DFT results

According to GGA-PBEsol, Na2SrSnCl6 in No. 146 has a formation energy of -1.81 eV per atom.
At the r²SCAN level, Ba4Pt in No. 10 shows a formation energy of -0.47 eV per atom.
At the MACE-MPA-0 (machine-learned potential) level, Li2TlPO4 in I-42m shows a formation energy of -2.14 eV per atom.
According to r²SCAN, Ba3In3Ge2SbO14 in No. 150 has a formation energy of -2.23 eV per atom.
According to r²SCAN, CuHgTlTe3 in Cm has a formation energy of -0.18 eV per atom.
According to GGA-PBEsol, Ga2AlAs3 in No. 164 has a formation energy of -0.11 eV per atom.
At the vdW-DF2 level, Ga2GeS in No. 122 shows a formation energy of -0.42 eV per atom.
According to HSE, Ag4InGaO8 in No. 82 has a formation energy of -0.31 eV per atom.
According to rVV10, Ti2SSeTe2 in No. 156 has a formation energy of -0.96 eV per atom.
At the MS2 level, Cu2HgSiSeS3 in Cm (remark: doubtful: it includes the strain energy of another functional's geometry) shows a formation energy of -0.32 eV per atom.
At the HSE level, In6GaP4As3 in No. 160 shows a formation energy of -0.35 eV per atom.
At the r²SCAN level, AgHg2InSe4 in No. 8 shows a formation energy of -0.38 eV per atom.
According to LDA, K2TiH6 in P-62m (remark: doubtful: it includes the strain energy of another functional's geometry) has a formation energy of -0.43 eV per atom.
At the optPBE-vdW level, Rb2NaHgF6 in Fm-3m shows a formation energy of -2.31 eV per atom.
According to r²SCAN, MgHg3STe3 in No. 38 has a formation energy of -0.39 eV per atom.
At the PET-MAD-S 1.6 (machine-learned potential) level, ZnAl2HfN4 in No. 121 shows a formation energy of -1.34 eV per atom.
At the r²SCAN level, CuAlSi2O6 in No. 155 shows a formation energy of -2.26 eV per atom.
At the HSE level, Sr2Pd3 in Immm shows a formation energy of -0.72 eV per atom.
According to PET-OMAD-S (machine-learned potential), YWN3 in No. 40 has a formation energy of -1.10 eV per atom.
At the PET-MAD-S 1.6 (machine-learned potential) level, ZrV2C2 in No. 71 shows a formation energy of -0.75 eV per atom.
According to r²SCAN, Hf4InC2Se in No. 187 has a formation energy of -1.09 eV per atom.
At the HSE level, Ba3Hf3Sb5P in No. 8 shows a formation energy of -0.95 eV per atom.
At the SevenNet-l3i5 (machine-learned potential) level, CoPt2Ni2 in I4mm shows a formation energy of -0.06 eV per atom.
At the optB88-vdW level, MgCu2GeO4 in No. 82 (remark: doubtful: it includes the strain energy of another functional's geometry) shows a formation energy of -1.54 eV per atom.